DFT results

Zr3Ni8Al (Cm), Sc substituting for Zr (next to 1 Al, 12 Ni and 3 Zr), 1 in 9; optPBE-vdW (remark: doubtful: it includes the strain energy of another functional's geometry); ΔE_sub: -0.20 eV